DFT results

When monoclinic Hf2Ti2CrN4 (space group Cm) is calculated with HSE06 hybrid DFT (remark: doubtful: it includes the strain energy of another functional's geometry), the enthalpy of mixing ΔH_mix from the I4/m end members Ti4CrN4 and Hf4CrN4 is 30.16 meV/atom.